Calculated properties

Crystal & Symmetry & Method & Result \\
\hline
AgCa$_2$CuF$_2$S$_2$ & #115 & evGW0@r2SCAN & onset of strong absorption (10 per μm) 4.155 eV; reflectance at 589 nm 16.47 %; refractive index at 589 nm 2.366; extinction coefficient at 589 nm 0.000; refractive index at 193 nm 2.386; extinction coefficient at 193 nm 1.568 \\
Ga5P2BiSb2 & R3m & SevenNet-0 (machine-learned potential) & formation energy -0.16 eV/atom \\
As$_2$Ga$_2$InP & #44 & GW (G₀W₀@HSE06) & calculated smallest direct gap 1.627 eV \\
SrSn2Te3 & P-3m1 & hybrid DFT (HSE06) & electron effective mass 0.18 m_e \\